Calculations on Sn at the Ga position adjacent to F at the N position in GaN (gallium(III) nitride) (global-minimum configuration found for each charge state) with DD-r²SCAN (remark: the pair may not be bound; not checked against measurements) yield a relaxation volume (charge state +3, electron reservoir at the VBM) of 14.3 Å³, a defect relaxation volume in charge state +3 at E_F = E_CBM of 32.4 Å³, a linear strain dependence of the formation energy under in-plane biaxial tension on (001), defect charge +3, Fermi level pinned at the valence band edge of -423 meV/% and a slope of defect formation energy vs. tensile strain, uniaxial stress along [100], charge +3, Fermi level at the valence band edge of -142 meV/%.

Calculations on Zr at the Ga position adjacent to Zn at the Ga position in beta-gallium(III) oxide (global-minimum configuration found for each charge state) with DD-r²SCAN (remark: not checked against measurements) yield a relaxation volume of the defect with charge 0 of 12.2 Å³, a slope of the defect formation energy versus biaxial strain in the (001) plane (tensile positive) for charge state 0 of -203 meV/% and a strain derivative of the defect formation energy under uniaxial tension along [100], charge state 0 of -47 meV/%.

With DD-r²SCAN, we obtain for Y at the Hf position adjacent to Al at the Hf position in ferroelectric orthorhombic hafnia (global-minimum configuration found for each charge state) (remark: not checked against measurements) a relaxation volume (charge state -2, electron reservoir at the VBM) of 5.0 Å³, a defect relaxation volume in charge state -2 at E_F = E_CBM of 1.3 Å³, a linear strain dependence of the formation energy under in-plane biaxial tension on (001), defect charge -2, Fermi level pinned at the valence band edge of -54 meV/% and a slope of defect formation energy vs. tensile strain, uniaxial stress along [100], charge -2, Fermi level at the valence band edge of 10 meV/%.

With DD-r²SCAN, we obtain for Al on Zn's site next to Al on Zn's site in ZnTe (F-43m) (in its lowest form at each charge) (remark: the pair may not be bound; not checked against measurements) a relaxation volume (charge state +2, electron reservoir at the VBM) of 15.3 Å³, a defect relaxation volume in charge state +2 at E_F = E_CBM of 49.0 Å³, a (dE_f/dε_∥)_min over orientations, (001) biaxial strain, tension positive, q = +2, E_F = E_VBM of -45 meV/%, an upper bound over defect orientations of the formation energy change per unit tensile biaxial strain in the (001) plane, charge +2, Fermi level at VBM of -43 meV/%, a dE_f/dε for uniaxial stress ∥ [110] (ε > 0 in tension, q = +2, E_F = E_VBM, min. over orientations) of -22 meV/% and a strain coefficient of the formation energy (tension positive) for uniaxial loading along [110] with free lateral relaxation, most positive over orientations, charge +2, Fermi level at E_V of -21 meV/%.

With DFT (PBEsol), we obtain for Co in an interstitial position in zinc-blende ZnS (#216) (at the energy minimum of the migration path) (remark: not checked against measurements) a relaxation volume (charge state +1, electron reservoir at the VBM) of 6.8 Å³ and a defect relaxation volume in charge state +1 at E_F = E_CBM of 15.6 Å³.

Calculations on Re at the Ga position in GaP (gallium(III) phosphide) (global-minimum configuration found for each charge state) with DFT (r2SCAN) (remark: not checked against measurements) yield a relaxation volume (charge state +1, electron reservoir at the VBM) of 0.9 Å³, a defect relaxation volume in charge state +1 at E_F = E_CBM of -2.1 Å³, a linear strain dependence of the formation energy under in-plane biaxial tension on (001), defect charge +1, Fermi level pinned at the valence band edge of -6 meV/% and a slope of defect formation energy vs. tensile strain, uniaxial stress along [110], charge +1, Fermi level at the valence band edge of -3 meV/%.

Calculations on Rh at the Sn position in cassiterite (stannic oxide) (global-minimum configuration found for each charge state) with DFT (r2SCAN) (remark: not checked against measurements) yield a relaxation volume (charge state +1, electron reservoir at the VBM) of -5.4 Å³ and a defect relaxation volume in charge state +1 at E_F = E_CBM of 3.2 Å³.

With hybrid DFT (HSE06), we obtain for Ga on the As site adjacent to C at the As position in GaAs (gallium(III) arsenide) (global-minimum configuration found for each charge state) (remark: the spin is unsure) a relaxation volume (charge state -1, electron reservoir at the VBM) of -19.0 Å³, a defect relaxation volume in charge state -1 at E_F = E_CBM of -37.7 Å³, a (dE_f/dε_∥)_min over orientations, (001) biaxial strain, tension positive, q = -1, E_F = E_VBM of 52 meV/%, an upper bound over defect orientations of the formation energy change per unit tensile biaxial strain in the (001) plane, charge -1, Fermi level at VBM of 121 meV/%, a dE_f/dε for uniaxial stress ∥ [110] (ε > 0 in tension, q = -1, E_F = E_VBM, min. over orientations) of 26 meV/% and a strain coefficient of the formation energy (tension positive) for uniaxial loading along [110] with free lateral relaxation, most positive over orientations, charge -1, Fermi level at E_V of 93 meV/%.